First-principles data

Q: What does LDA give for Ta incorporated on the Hf sublattice (Ta_{Hf}) in SnNbHfS6 (space group P3m1) (1 in 4) (remark: doubtful: it includes the strain energy of another functional's geometry)?
A: The substitution energy E_sub is 1.7 eV.

Task: estimate the PBE result for Sb incorporated on the Sn sublattice (Sb_{Sn}) (site 3 of 3) in Sn3S2Se4 (space group P3m1) (1 in 12) (remark: doubtful: it includes the strain energy of another functional's geometry).
Answer: substitution energy E_sub 0.6 eV

Q: What does LDA give for Se substituting for N (site 2 of 4) in SiGe3N4O2 (space group P1) (1 in 12) (remark: doubtful: it includes the strain energy of another functional's geometry)?
A: The substitution energy E_sub is 4.0 eV.

Q: What does PBEsol give for Cd incorporated on the In sublattice (Cd_{In}) in InN (indium nitride) (1 in 18)?
A: The substitution energy E_sub is 2.2 eV.

Task: estimate the PBEsol result for Zn incorporated on the Ag sublattice (Zn_{Ag}) in AgCaP (space group P-62m) (1 in 9).
Answer: substitution energy E_sub 0.7 eV

Task: estimate the PET-OMAD-S (machine-learned potential) result for Zn incorporated on the Al sublattice (Zn_{Al}) in NiAl (nickel monoaluminide) (space group R-3m) (1 in 16).
Answer: substitution energy E_sub 0.5 eV

Q: What does LDA give for Sn incorporated on the Al sublattice (Sn_{Al}) in AlGaInAs3 (space group Pmm2) (1 in 4) (remark: doubtful)?
A: The substitution energy E_sub is 1.4 eV.

Q: What does rVV10 give for Ga incorporated on the Ge sublattice (Ga_{Ge}) (site 3 of 5) in Ge5Si11 (space group Pm) (1 in 10) (remark: doubtful: it includes the strain energy of another functional's geometry)?
A: The substitution energy E_sub is 0.2 eV.

Q: What does RPBE give for Cd substituting for Ga in GaAl2N3 (space group P3m1) (1 in 4) (remark: doubtful: it includes the strain energy of another functional's geometry)?
A: The substitution energy E_sub is 3.6 eV.

Q: What does MACE-MPA-0 (machine-learned potential) give for Ta substituting for Hf in HfTiO4 (space group P21212) (1 in 4)?
A: The substitution energy E_sub is 1.6 eV.

Task: estimate the MACE-MPA-0 (machine-learned potential) result for Al substituting for Sn (site 2 of 2) in Sn2GeSiO8 (space group Cmm2) (1 in 4).
Answer: substitution energy E_sub -2.5 eV

Q: What does WC give for Cd substituting for Na in NaIO2F2 (space group Cmcm) (1 in 4) (remark: doubtful: it includes the strain energy of another functional's geometry)?
A: The substitution energy E_sub is 2.7 eV.